Relaxed structures from a DFT study of C on O's site next to Si on Al's site in Al2O3 (R-3c)

They can include metastable forms, forms that only their symmetry keeps from distorting, and reference structures, such as a clean host or a free molecule. Many lattices were held, and may come from another functional. Learned potentials proposed many of the starting structures, and made any amorphous part.

A supercell with the defect (75 Al, 1 C, 113 O and 1 Si atoms, net moment 1 μB), relaxed in HSE06:
190
Lattice="4.7596 10.9917 -4.3321 7.1393 -9.6178 -4.3321 -11.8989 -1.374 -4.3321" pbc="T T T"
Al 0.002 -0.005 -11.086
Al 0.009 -2.757 -10.602
Al -2.376 1.378 -10.594
Al 2.38 1.374 -10.594
O -0.716 -1.277 -9.77
O -3.3 0.003 -9.75
O 1.463 -0.008 -9.755
O -0.723 1.255 -9.756
O 1.65 2.859 -9.751
O -3.112 -5.382 -9.749
O -0.927 -4.11 -9.732
O -3.101 -2.859 -9.746
O 1.653 -2.862 -9.75
O 4.031 -1.262 -9.745
O 6.208 0.006 -9.732
O 4.025 1.263 -9.743
O -3.106 2.859 -9.748
O -0.92 4.118 -9.748
O -3.105 5.383 -9.75
Al -2.362 -1.36 -8.951
Al -4.766 -5.499 -8.908
Al -0.001 -5.496 -8.905
Al 2.387 -1.381 -8.907
Al 7.14 -1.368 -8.905
Al -4.755 2.748 -8.896
Al 0.001 2.741 -8.907
Al 4.755 2.748 -8.896
Al -2.382 6.864 -8.905
Al -4.761 -8.245 -8.43
Al -2.396 -4.129 -8.427
Al 2.381 -4.124 -8.426
Al -4.748 0.008 -8.409
Al 0.028 -0.005 -8.444
Al 4.761 0.002 -8.419
Al 9.518 0 -8.431
Al -2.376 4.114 -8.42
Al 2.382 4.119 -8.425
Al -4.759 8.239 -8.431
O -3.838 -9.62 -7.588
O -6.409 -8.356 -7.581
O -1.655 -8.355 -7.582
O -4.032 -6.76 -7.584
O 0.718 -6.75 -7.572
O -6.22 -5.497 -7.581
O -1.465 -5.486 -7.576
O 3.296 -5.483 -7.567
O -4.039 -4.238 -7.587
O 0.725 -4.229 -7.583
O 5.491 -4.226 -7.582
O -6.415 -2.643 -7.584
O 3.108 -2.636 -7.578
O 7.869 -2.634 -7.579
O -3.802 -1.408 -7.587
O 0.929 -1.381 -7.588
O 5.682 -1.372 -7.576
O 10.443 -1.376 -7.587
O -1.617 -0.16 -7.635
O -6.4 -0.121 -7.569
O 3.11 -0.113 -7.579
O 7.87 -0.111 -7.576
O -4.015 1.487 -7.578
O 0.744 1.486 -7.598
O 5.487 1.485 -7.569
O 10.248 1.483 -7.584
O -6.213 2.745 -7.578
O -1.444 2.743 -7.588
O 3.305 2.749 -7.579
O 8.062 2.748 -7.576
O -4.028 4.011 -7.585
O 0.735 4.017 -7.582
O 5.487 4.011 -7.572
O -6.411 5.605 -7.58
O -1.649 5.606 -7.583
O 3.11 5.609 -7.582
O -3.841 6.865 -7.585
O 0.927 6.876 -7.599
O -6.409 8.129 -7.594
O -1.665 8.124 -7.573
O -4.035 9.727 -7.584
O -1.674 -2.611 -7.534
Al -7.14 -6.871 -6.737
Al -2.382 -6.872 -6.74
Al 2.372 -6.859 -6.725
Al -4.78 -2.763 -6.734
Al 0.023 -2.754 -6.737
Al 4.76 -2.747 -6.739
Al 9.521 -2.747 -6.743
Al -7.135 1.374 -6.731
Al -2.322 1.351 -6.72
Al 2.382 1.374 -6.739
Al 7.14 1.375 -6.733
Al -4.756 5.488 -6.738
Al 0.002 5.504 -6.741
Al 4.76 5.493 -6.733
Al -2.387 9.617 -6.732
Al -4.758 -5.507 -6.259
Al -0.003 -5.5 -6.256
Al 4.754 -5.497 -6.258
Al -7.153 -1.382 -6.252
Si -2.388 -1.41 -6.294
Al 2.384 -1.367 -6.258
Al 7.139 -1.374 -6.257
Al -9.523 2.745 -6.258
Al 0.022 2.771 -6.261
Al -2.381 6.872 -6.258
Al 2.383 6.876 -6.257
Al 7.141 6.867 -6.255
Al 2.374 -9.607 -6.245
Al -4.742 2.734 -6.244
Al 4.762 2.747 -6.25
O -3.245 -2.763 -5.485
O -0.784 -1.492 -5.477
C -3.096 0.012 -5.456
O 4.029 -9.729 -5.409
O 1.639 -8.127 -5.395
O 6.405 -8.131 -5.419
O -0.926 -6.87 -5.412
O 3.833 -6.86 -5.399
O -3.107 -5.611 -5.418
O 1.645 -5.602 -5.41
O 6.407 -5.607 -5.417
O -5.473 -4.019 -5.409
O -0.721 -4.013 -5.412
O 4.028 -4.007 -5.413
O -8.071 -2.759 -5.418
O 1.445 -2.738 -5.413
O 6.216 -2.748 -5.415
O -10.254 -1.49 -5.426
O -5.524 -1.538 -5.4
O 4.031 -1.484 -5.415
O -7.876 0.108 -5.416
O 1.642 0.11 -5.418
O 6.422 0.109 -5.4
O -10.446 1.374 -5.417
O -5.706 1.382 -5.402
O -0.856 1.421 -5.422
O 3.84 1.371 -5.41
O -7.879 2.642 -5.41
O 1.67 2.644 -5.42
O 6.413 2.634 -5.407
O -3.105 2.696 -5.408
O -5.489 4.234 -5.414
O 4.034 4.235 -5.411
O -0.718 4.252 -5.417
O -3.301 5.508 -5.412
O 1.464 5.503 -5.418
O 6.219 5.495 -5.411
O -0.724 6.768 -5.42
O 4.032 6.759 -5.419
O 1.655 8.353 -5.409
O 6.404 8.353 -5.426
O 3.835 9.619 -5.426
Al 4.756 -8.241 -4.575
Al -2.371 -4.135 -4.574
Al 2.378 -4.122 -4.571
Al -9.524 -0.003 -4.578
Al -4.789 -0.026 -4.551
Al -0.027 0.023 -4.585
Al 4.764 0 -4.568
Al -2.371 4.141 -4.57
Al 2.385 4.126 -4.571
Al 4.757 8.246 -4.581
Al 2.377 -6.871 -4.083
Al -0.003 -2.764 -4.083
Al 4.755 -2.751 -4.095
Al -4.781 -2.745 -4.074
Al -7.143 1.378 -4.089
Al -2.438 1.401 -4.117
Al 2.377 1.375 -4.091
Al 0.004 5.501 -4.094
Al 4.766 5.492 -4.088
O -1.656 -2.855 -3.261
O 3.101 -2.859 -3.254
O 0.71 -1.263 -3.275
O -1.469 0.01 -3.265
O 3.299 -0.003 -3.25
O 0.924 4.124 -3.252
O 3.106 -5.382 -3.245
O 0.921 -4.125 -3.247
O -4.064 -1.296 -3.197
O -6.232 -0.003 -3.243
O -4.056 1.28 -3.197
O 0.73 1.263 -3.245
O -1.66 2.867 -3.248
O 3.112 2.86 -3.246
O 3.112 5.386 -3.247
Al -2.392 -1.364 -2.418
Al 2.366 -1.375 -2.416
Al -0.009 2.748 -2.416
Al -0.009 0.005 -1.936
